Calculated properties

hafnium titanium selenide (HfTiSe4) (P2_1/m), P21/m ordering, 50% unlike pairs | SevenNet-0 (machine-learned potential) | enthalpy of formation: -1.1 eV/atom
InGaTe2 (P-6m2) | MACE-MPA-0+D3(BJ) (machine-learned potential) | enthalpy of formation: -0.3 eV/atom
Mg4ZrSnO8 (P2/m) | MACE-MPA-0+D3(BJ) (machine-learned potential) | enthalpy of formation: -2.8 eV/atom
hafnium zirconium oxide (Hf3ZrO8) (Pmm2) | DFT (PBE) | enthalpy of formation: -3.5 eV/atom
CoAg (P-3m1) | DFT (LDA) (remark: doubtful: it includes the strain energy of another functional's geometry) | enthalpy of formation: 0.3 eV/atom
silver nickel hafnium oxide (AgNiHfO4) (Imma) | PBE+U | enthalpy of formation: -2.1 eV/atom
indium gallium aluminum arsenide (In2Ga3AlAs6) (P3m1) | PBE+D3(BJ) | enthalpy of formation: -0.3 eV/atom
lithium copper gallium sulfide (LiCuGa2S4) (Aem2) | PBE+D3(BJ) (remark: doubtful: it includes the strain energy of another functional's geometry) | enthalpy of formation: -0.8 eV/atom